HfZrO₄ (hafnium zirconate) (Pc), N_O–Si_Hf center, polar orthorhombic phase, Hf and Zr in alternate (001) planes, charge +3, at a 3-fold site of O, C1 symmetry, local vibrational mode: the 2nd highest of 2 by DFT-r2SCAN (remark: its lab check passed, but had no case like this) => isotope shift of the harmonic wavenumber (³⁰Si in place of ²⁸Si at the defect's Si) -9.1 cm-1, isotope shift of the harmonic wavenumber (¹⁸O in place of ¹⁶O at an O 1.69 Å from the defect's Si) -16.4 cm-1
metal-insulator-metal stack (amorphous SiO₂, TiN(001) electrodes, O excess of 1.7 atoms/nm²), Ti atom (bonded to 5 N at 2.01 to 2.16 Å and 1 F at 2.21 Å; bonded to the added F; in the electrode's outer plane) at F on O's site (2.0 Å into the amorphous SiO2 from the electrode's outer plane) in a stack by PBEsol ΔSCF on r2SCAN geometries (remark: atoms' shifts narrowly missed their lab check; one small model of the interface) => core-level Ti 2p3/2 binding energy (from the Fermi level, calibrated to one measured line) 455.77 eV, core-level Ti 2p binding-energy shift (relative to the mean line inside the electrode without the defect) 0.22 eV, initial-state part of the Ti 2p shift (relative to the mean line inside the electrode without the defect) 0.29 eV, final-state (screening) part of the Ti 2p shift (relative to the mean line inside the electrode without the defect) -0.07 eV